Simulation summary

1. Ba8Pt4Sc3O18 (space group Pm-3m, #221): DFT (r2SCAN) modulus of hydrostatic compression 114 GPa
2. Mo2OCl8 (space group C2/m, #12): r2SCAN+U+rVV10 spin splitting between the valence band edges 0.96 eV, energy of the other spin channel's band edge above the conduction band minimum 0.88 eV
3. TeSe3O (space group P1, #1): r2SCAN+rVV10 elastic constant C24 -4.9 GPa, elastic constant C25 -1.1 GPa, elastic constant C26 -1.4 GPa, elastic constant C34 2.5 GPa, elastic constant C35 -1.2 GPa, elastic constant C36 -0.1 GPa
4. Ag2SiTeS4 (space group P1, #1): r2SCAN+rVV10 bulk modulus B 44 GPa
5. Mo2Ni3P (space group P63/mmc, #194): DFT (r2SCAN) (remark: metallic, and in good metals electrons carry most of the heat) K/μ 1.94, longitudinal wave velocity 7.01 km/s, speed of sound (transverse waves) 3.87 km/s, average sound velocity 4.31 km/s, Debye temperature TD 563 K, minimum lattice thermal conductivity κ_min 1.6 W/m-K
6. C7H8AgN3O4 (space group P-1): r2SCAN+rVV10 shifted to the HSE06 gap index of refraction at 589 nm for light polarized almost perpendicular to the ac-plane 1.65, RI at 589 nm (vibration direction 29° from a) 2.00, n at 589 nm along the indicatrix axis 40° from the crystallographic c axis 2.82
7. Y2NiRu3 (space group R-3m, #166): DFT (r2SCAN) mean net atomic charge of Y from Bader analysis 1.59 e, mean net atomic charge of Ni from Bader analysis -0.57 e, mean net atomic charge of Ru from Bader analysis -0.87 e
8. Pu4Sb2AsN2 (space group C2/m, #12): DFT (r2SCAN) mean net atomic charge of Pu from Bader analysis 1.63 e, mean net atomic charge of Sb from Bader analysis -1.10 e, mean net atomic charge of As from Bader analysis -1.27 e, mean net atomic charge of N from Bader analysis -1.53 e